| crystal | case | functional | remark | NQCC C_Q for ¹⁷O [MHz] |
|---|---|---|---|---|
| InGaZnO4 in the amorphous phase | O atom (bonded to 2 In, 1 Ga and 1 Zn; 2.94 Å from the defect) at an O vacancy holding one H (charge +1; as H on metal; the missing O was bonded to 3 In and 1 Zn; nearest metals Zn at 2.1 Å, In at 2.1 Å, In at 2.6 Å, In at 2.8 Å and Ga at 3.0 Å) | LAK on r2SCAN geometries | such values missed their lab check; a learned potential made the glass; the structure isn't a minimum in HSE06 | 2.07 |